{"compound": "V_O near the a-Al2O3/1L-MoS2 interface", "system": "1.5 Å into the amorphous Al2O3 from interface 1, at a site bonded to 3 Al", "method": "r2SCAN+rVV10", "remark": "one site in one model; one charge is only metastable; includes a wider rearrangement of the stack; not converged with the cell's size; a charge may be bound only by the small cell; a lower structure may be missing; the same calculation in HSE06 missed its lab check", "transition level above valence band of monolayer MoS2 (+2/+1) [eV]": 3.16}